Calculated properties

aluminum orthotantalate (space group I4₁md)
functional: DFT (PBE)
directional harmonic mean hole mass ⟨1/mh*⟩⁻¹: 1.847 mₑ

NbLi₃Te₂S₂ (space group Cmm2)
functional: DFT (PBEsol)
directional harmonic mean hole mass ⟨1/mh*⟩⁻¹: 1.139 mₑ
shear modulus (VRH average): 5.04 GPa
Young's modulus (Voigt–Reuss–Hill average): 13.03 GPa
highest Γ-point phonon frequency of the simulation cell: 468.7 1/cm
ΔH_mix relative to Li₃NbS₄ (P4̄3m) and Li₃NbTe₄ (P4̄3m): -8.608 meV/atom
VRH Poisson's ratio: 0.294

Pb₂HfSi₃N₈ (space group Pm)
functional: DFT (PBE)
remark: doubtful
directional harmonic mean hole mass ⟨1/mh*⟩⁻¹: 1.326 mₑ

BiSbSTe2 (space group Cm)
functional: DFT (PBEsol)
remark: doubtful: the gap is so narrow that the bands may be inverted
directional harmonic mean hole mass ⟨1/mh*⟩⁻¹: 0.208 mₑ

InAlScYN₄ (space group Pmm2)
functional: DFT (PBE)
remark: doubtful
directional harmonic mean hole mass ⟨1/mh*⟩⁻¹: 0.579 mₑ

Al₄ZnMgO₈ (space group F4̄3m)
functional: MS2
directional harmonic mean hole mass ⟨1/mh*⟩⁻¹: 1.062 mₑ

Sc2Al3GaN6 (space group Cm)
functional: DFT (PBEsol)
directional harmonic mean hole mass ⟨1/mh*⟩⁻¹: 0.635 mₑ
ΔH_mix relative to Sc₅GaN₆ (C2/m) and Al₅GaN₆ (C2/m): 85.52 meV/atom

Zn₂HgCd₂Se₄S (space group Cm)
functional: DFT (PBEsol)
directional harmonic mean hole mass ⟨1/mh*⟩⁻¹: 0.140 mₑ
ΔH_mix relative to Cd₂HgZn₂S₅ (Cm) and Cd₂HgZn₂Se₅ (Cm): 1.883 meV/atom

WMoSe3Te (space group C2/m)
functional: rev-vdW-DF2
directional harmonic mean hole mass ⟨1/mh*⟩⁻¹: 1.232 mₑ

CdRb₂I₃Cl (space group Immm)
functional: DFT (PBE)
remark: doubtful
directional harmonic mean hole mass ⟨1/mh*⟩⁻¹: 1.760 mₑ

corundum-type In2O3 (space group R-3c)
functional: DFT (PBEsol)
remark: doubtful
directional harmonic mean hole mass ⟨1/mh*⟩⁻¹: 1.628 mₑ

Mg2InGa3O8 (space group R-3m)
functional: DFT (PBE)
remark: doubtful
directional harmonic mean hole mass ⟨1/mh*⟩⁻¹: 1.578 mₑ